Computed values

crystal & space group & system & theory & remark & result \\
\hline
monoclinic zirconia & - & N-on-O substitution neighboring a Ca-on-Zr substitution (NO–CaZr), charge +2, spin 1/2, on the O site with 3 Zr at a mean 2.09 Å, about C1 symmetry, nucleus: Ca with 6 O at 2.17 to 2.37 Å and 1 N at 2.94 Å, part of the defect, 2.94 Å from the atom with the most spin & DD-PBE0 on HSE06 geometries & the isotropic part lacks core polarization & isotropic ⁴³Ca hyperfine coupling a 0.48 MHz; axial ⁴³Ca hyperfine coupling b (A∥ = a + 2b) -0.17 MHz \\
gaseous VEt4⁻ & - & triplet, anion of: tetraethylvanadium & ωB97X-D3(BJ) & - & V-C distance (center to ligand) 2.112 Å; smallest C-V-C angle 109 degrees; largest C-V-C angle 110 degrees \\
monoclinic HfO2 & P21/c & Si on Hf's site next to W on Hf's site, net spin 1 μB at charge +1 and 2 μB at charge 0, in a metastable form at charge 0 & DFT-HSE06 & - & mass-weighted displacement ΔQ between the charge states (+1/0) 1.79 amu^½ Å; largest displacement of an atom between the charge states (+1/0) 0.16 Å \\
Lu in place of Hf at the 180° domain wall on (010) in polar orthorhombic (Pca21) Hf0.5Zr0.5O2 & - & with the tetragonal pattern reversed and the polar layers in register, which is locally Pbca, cations ordered in planes that alternate along c, charge -1, defect at (0, 0, 0) of the non-polar parent's cell, one defect per 53 Å² of wall, wall moving with oxygen crossing the cation plane & PBEsol on r2SCAN+rVV10 geometries & not checked against measurements; uncorrected for its images' field, which can attract the wall & barrier for the wall to step through the defect (easier direction) 0.817 eV; barrier for the wall to step through the defect (harder direction) 0.844 eV; highest overall climb for the wall to pass the defect (easier direction) 0.817 eV; highest overall climb for the wall to pass the defect (harder direction) 0.844 eV \\
silanol-terminated SiO$_{2}$ (α-cristobalite, (101) face) with 4.9 single ≡Si–OH sites per nm² & - & surface O atom (bonded to Si, and to Ni of the adsorbate; level with the adsorbate-free surface's top heavy atom) beside the adsorbed product of the step O-Ni(C5H5)* + HCOOH → O-Ni(O2CH)* + CpH (earlier: NiCp2 binds at O-H and loses Cp as CpH), coverage 0.61 × 10¹⁴ cm⁻² & r2SCAN ΔSCF on r2SCAN+rVV10 geometries & its lab check passed, but had no case like this; the product may have lower forms & core-level O 1s binding energy (from the vacuum level of the adsorbate-free surface, calibrated to one measured line) 536.36 eV; core-level O 1s binding-energy shift (relative to the substrate's own line) -1.62 eV; initial-state part of the O 1s shift (relative to the substrate's own line) -0.99 eV; final-state (screening) part of the O 1s shift (relative to the substrate's own line) -0.63 eV \\
hydroxylated wurtzite ZnO(0001) with 5.6×10¹⁴ cm⁻² bridging OH groups & - & reaction O-H* + O-Zn(OH)* → (O)2Zn* + H2O (condensation; following O-H* + ZnMe2 → O-ZnMe* + CH4 and then O-ZnMe* + H2O → O-Zn(OH)* + CH4; the grafted Zn is bonded to one O and one OH of the surface), cell cross-section 1.08 nm² parallel to the surface & rev-vdW-DF2//r2SCAN+rVV10 & not checked against measurements; the polar slab has an unscreened field & reaction energy (to the separated products, at the best site found) 1.68 eV \\
Cl-covered AlN(10-10) at a coverage of 8.6 Cl atoms/nm², starting from the clean surface & - & reaction 1/2 Cl2(g) → Cl(surface), simulation cell with a 0.93 nm² cross-section parallel to the surface & HSE06//r2SCAN+rVV10 & not checked against measurements; a rebuilt layer, which a real surface needn't reach & mean reaction energy (from zero up to this coverage) -1.71 eV; mean reaction energy (from 6.5 per nm² up to this coverage) -0.49 eV \\
the aqueous cleavage of the Si-N bond of Si(OH)3-NHSi(OH)3 (a cluster model of silicon nitride) by HO2⁻ (keeping its O-O bond) & - & 3 further explicit waters, etchant at 1 mol/L, associative path & ωB97M-V/SMD//B3LYP-D4 & this method missed its lab check & electronic energy of the product complex relative to the separated reactants -113.2 kJ/mol \\
2H-MoSe2 (P63/mmc) with Cl on 6.25% of the Se sites (2.0×10²¹ cm⁻³) & - & bulk layered crystal, periodic array of neutral dopants, at the undoped r2SCAN+rVV10 lattice, site symmetry 3m, no spin-orbit coupling & LAK on r2SCAN+rVV10 geometries & not checked against measurements; another form is close in energy, and other methods may prefer it; its carriers are neither clearly free nor bound & shift of the valence band edge on doping (aligned at the host's cores) -0.070 eV; spectral weight kept by the valence band edge 96 %; share of the valence band edge on Cl 0.5 %; spin splitting of the valence band edge (minority minus majority) 0.104 eV \\
amorphous oxide with a metal composition of In:Ga:Zn = 2:1:2 & - & H atom (of a hydroxyl; nearest O at 0.992 and 1.73 Å; its O has Zn at 1.92 Å (which has 4 O), In at 2.46 Å (4 O), In at 2.59 Å (6 O)) at interstitial H (charge -1; as a hydroxyl; nearest metals Zn at 2.5 Å, In at 2.8 Å, In at 3.0 Å, In at 3.1 Å and Zn at 3.2 Å) & LAK on r2SCAN geometries & such values missed their lab check, which had only other elements; a learned potential made the glass; metals trap two of the electrons, and in HSE06 such forms are almost never as stable as charge +1 & quadrupole coupling C_Q of ²H 0.214 MHz; field-gradient asymmetry η 0.05 \\
bare Al(111) & - & band of the antisymmetric deformation of CH3 bonded to N (4 modes per cell) at the reacting site after the step SiMe3* → SiMe2* + Me* (earlier: SiMe3(NMe2) dissociates at its bond to NMe2), 1.1 nm² cell & DFT-PBEsol & not checked against measurements; the product may have lower forms & infrared intensity (per cell, field normal to the surface) 10 km/mol \\
CoCp2 adsorbed on bare W(110) & - & adsorbed as the whole molecule, 0.88 per square nanometre & r2SCAN+rVV10 & this method missed its lab check; partly dissociated, with a bond stretched by over 18% & adsorption energy (negative if bound) -5.05 eV \\
normal Si–N bond near the interface of Si$_{3}$N$_{4}$ with the polar faces of Al$_{0.25}$Ga$_{0.75}$N & - & 1.1 Å into the amorphous Si3N4 from interface 2, the N face, (000-1), of Al0.25Ga0.75N against Si3N4, total charge 0, reaction: Si-N + H2O → Si-OH + H-N & HISS & one path at one site in one model; the bonds that change differ from those named; an end point may not be fully relaxed; may include a change elsewhere in the stack; the path dips below its end; not checked against measurements & energy of the final state relative to the neutral site alone and H2O in the gas -0.50 eV \\
monoclinic gallium oxide & - & S-on-O substitution neighboring a Fe-on-Ga substitution (SO–FeGa), charge +2, spin 5/2, on the O site with 3 Ga at a mean 1.91 Å and the Ga site with 6 O at a mean 2.00 Å, about C1 symmetry, nucleus: S with 1 O at 1.67 Å, 2 Ga at 2.25 to 2.37 Å and 1 Fe at 2.63 Å, part of the defect, 2.63 Å from the atom with the most spin & r2SCAN on HSE06 geometries & the isotropic part lacks core polarization & isotropic ³³S hyperfine coupling a 15.2 MHz; axial ³³S hyperfine coupling b (A∥ = a + 2b) 1.77 MHz \\
RuF5(ads) → RuF4(ads) + F(ads) on Al-terminated RuAl(100) at an F precoverage of 11.2 nm⁻² & - & in-plane cell area 1.07 nm² & r2SCAN+rVV10//rev-vdW-DF2 & this method puts whole depositions too far uphill; the surface itself rearranges; the layer rearranges into a higher form than its reference, and a lower one may exist & reaction energy (each species adsorbed separately) -1.37 eV \\
interstitial H near the Si(001)/SiO$_{2}$ interface & - & depth of 0.4 Å in amorphous SiO$_{2}$ from interface 1, 1 O neighbor(s) in charge state +1, 1 Si neighbor(s) in charge state -1 & DFT-HSE06 & one site in one model; a metastable level; its rebonding leaves an atom further out short of a bond; this method missed its lab check; includes rebonding & vertical level above valence band of Si (charge 0 to -1) 1.37 eV; relaxation energy after the vertical transition (charge 0 to -1) 0.66 eV; mass-weighted displacement ΔQ between the charge states (0/-1) 6.6 amu^½ Å \\
the third transition state in the aqueous cleavage of the Si-N bond of SiF3-N(SiH3)2 (a cluster model of silicon nitride) by F⁻ & - & 1 further explicit water, etchant at 1 mol/L, associative path; at this point: H transfer & ωB97M-V/SMD//B3LYP-D4 & - & Si-N Wiberg bond order (bond to the leaving group) 0.43; intrinsic atomic orbital charge on the central Si 1.97 e; intrinsic atomic orbital charge on the leaving N -1.26 e \\
the aqueous equilibrium [CeF3(H2O)4] ⇌ [CeF3(OH)(H2O)3]⁻ + H⁺ & - & - & ωB97M-V/SMD//B3LYP-D4 with 12 explicit outer waters & this method missed its lab check; the method's mean absolute error on like measurements is 1.6 log units & pKa at 25 °C 13.2; standard Gibbs energy of reaction at 25 °C 75.2 kJ/mol \\
pristine Si$_{0.5}$Ge$_{0.5}$(100) with buckled dimers in a p(2×2) arrangement & - & surface Si atom (bonded to 2 Ge, and to O and Ru of the adsorbate; 0.1 Å below the adsorbate-free surface's top heavy atom) beside reacted RuO4 (split into ORu (on Ge and Si), 2 × O (on Ge and Si) and O (on Si)), coverage 0.82 × 10¹⁴ cm⁻² & HSE06 ΔSCF on r2SCAN+rVV10 geometries & its lab check passed, but had no case like this; one random arrangement of the alloy; other products may be lower & core-level Si 2p3/2 binding energy (from the vacuum level of the adsorbate-free surface, calibrated to one measured line) 105.37 eV; core-level Si 2p3/2 binding-energy shift (relative to the substrate's own line) 1.15 eV \\
shorted Hf$_{0.5}$Zr$_{0.5}$O$_{2}$-based FeCAP (Pca21 phase, (111) orientation) with Pt(111) electrodes & - & 6 cation planes thick, ordered alloy, fcc Pt strained to fit the film, abrupt single-domain model, polarization counted from cubic fluorite, with 1/2 O added for each outermost cation at its top interface, polarized away from the top interface & r2SCAN+rVV10 & the same calculation in HSE06 missed its lab check; an electrode reconstructed & electron barrier (interface that the polarization points away from) 3.20 eV; electron barrier (interface that the polarization points toward) 2.42 eV; hole barrier (interface that the polarization points away from) 1.37 eV; hole barrier (interface that the polarization points toward) 2.14 eV \\
pristine Cu$_{2}$O(111) & - & B atom (in B2H6; bonded to 3 H, and to O of the surface) of reacted B2H6 (rearranged), coverage 0.81 × 10¹⁴ cm⁻² & r2SCAN ΔSCF on r2SCAN+rVV10 geometries & not checked against measurements; another termination may be more stable; the surface is metastable, as it has a lower form; includes a rearrangement of the slab; other products may be lower & initial-state part of the B 1s shift (relative to B bonded to 4 H and B in gaseous B2H6) 0.47 eV \\
amorphous In-Ga-Zn oxide (In:Ga:Zn = 3:2:1) & - & In atom (bonded to 5 O; 3.87 Å from the defect) at interstitial H (charge +1; as a hydroxyl; nearest metals In at 2.6 Å, In at 2.6 Å, Ga at 2.6 Å, Ga at 2.7 Å and In at 3.0 Å) & DFT-r2SCAN & not checked against measurements; a learned potential made the glass; without the cell's charged background, about 0.2 eV higher per unit of positive charge; with the core hole its sign may differ & initial-state In 1s binding-energy shift (relative to its element's mean in the defect-free film) 0.03 eV; initial-state In 1s binding-energy shift (relative to the same atom without the defect) 0.06 eV \\
an O vacancy with added 2 H near the interface of amorphous Al2O3 on amorphous InGa3Zn2O8 & - & 0.7 Å into the amorphous Al2O3 from interface 1 & HISS & one site in one model; includes a wider rearrangement of the stack; an unsure charge correction; a lower structure may be missing; the passivant doesn't stay bonded at the defect; a nearby site is lower; a lower state of another sort isn't counted; not checked against measurements & binding energy (positive if bound) relative to 2 free H atoms (Fermi level at the CBM of amorphous InGa3Zn2O8) 4.36 eV \\
gaseous Cr(CO)5(NH3) & - & name: amminepentacarbonylchromium & ωB97M-V//ωB97X-D3(BJ) & not checked against measurements & vertical electron affinity 0.25 eV; adiabatic electron affinity (the anion is in loosely held pieces) 0.92 eV; anion vertical detachment energy (the anion is in loosely held pieces) 2.32 eV \\